cubic Li1 Mg1 Pd1 Sn1 (F-43m), r²SCAN geometry | DFT-r2SCAN | product ρλ of resistivity and mean free path (constant mean free path) 12.0 ×10⁻¹⁶ Ω m²
α-Ti2Be17, r²SCAN geometry | DFT-HSE06 | product ρλ of resistivity and mean free path (constant mean free path, along a) 17.5 ×10⁻¹⁶ Ω m² | product ρλ of resistivity and mean free path (constant mean free path, along c) 18.1 ×10⁻¹⁶ Ω m² | product ρλ of resistivity and mean free path (constant mean free path, from the conductivity's mean over directions) 17.7 ×10⁻¹⁶ Ω m²
CrB-type niobium monoboride | DFT-HSE06 (remark: not checked against measurements) | product ρλ of resistivity and mean free path (constant mean free path, along a) 19.6 ×10⁻¹⁶ Ω m² | product ρλ of resistivity and mean free path (constant mean free path, along b) 13.2 ×10⁻¹⁶ Ω m² | product ρλ of resistivity and mean free path (constant mean free path, along c) 12.7 ×10⁻¹⁶ Ω m² | product ρλ of resistivity and mean free path (constant mean free path, averaged over directions) 14.6 ×10⁻¹⁶ Ω m²
rock-salt YTe (Fm-3m), r2SCAN structure | DFT-r2SCAN (remark: without dispersion, so weakly bound layers or chains may lie too far apart; the lattice has imaginary phonons at 295 K in one or more functionals) | product ρλ of resistivity and mean free path (constant mean free path) 12.1 ×10⁻¹⁶ Ω m²